HSE12 run on BaIrGa2 [R-3m], (11-20) surface, 8.6 Å film finished: work function = 3.22 eV
GGA-PBEsol run on PbSnSe2 [P4/nmm], (100) surface, 4.4 Å film finished: electron affinity = 3.48 eV
GGA-PBEsol run on Nb3Ir [Pm-3n], Mn substituting for Ir, 1 in 8 finished: density of states within about 0.4 eV of the Fermi level = 0.751 states/eV per atom
HSE run on WCo2Ni [I-4m2], (100) surface, 7.1 Å film finished: density of states within about 0.2 eV of the Fermi level = 0.381 states/eV per atom, spin polarisation near the Fermi level = 57.67 %, largest spin moment on one atom = 2.038 μB
DD-r2SCANH run on cubic pyrochlore Ca2Nb2O7, Ba replacing Nb, 1 in 8 finished: computed widest gap near the Fermi level = 2.217 eV, computed gap between filled and empty levels = 0.974 eV, net spin moment of the cell = 3 μB, largest spin moment on one atom = 0.658 μB; vs experimental value: undoped Ca2Nb2O7 (phase not stated): band gap = 4.3 eV (powder)
GGA-PBEsol run on ordered Na0.5Li0.5CaInF6 [P3] (remark: doubtful) finished: hole mass (harmonic mean over directions) = 5.998 m_e
r2SCAN+rVV10 run on MgRuNiAl [F-43m], (110) surface, 4.2 Å film finished: work function = 4.02 eV
r2SCAN+SOC run on Ca2ScPd4Ge3 [P-4m2], neutral N at an interstitial site, 30-atom cell finished: density of states within about 0.4 eV of the Fermi level = 0.504 states/eV per atom
SG4 run on Pd2In3 [P-3m1], Co substituting for Pd, 1 in 12 finished: density of states within about 0.4 eV of the Fermi level = 0.327 states/eV per atom
GGA-PBEsol run on MgPd2Ga [P4/mmm], neutral Ga on the Mg site, 32-atom cell, from the pure elements finished: formation energy = 0.28 eV
r²SCAN run on InGa2Sb3 [Cmc2_1], (110) surface, 8.6 Å film finished: ionization energy = 4.92 eV
HISS run on BaRh2F12 [P-1], freestanding sheet, 1 layer finished: electron affinity = 8.46 eV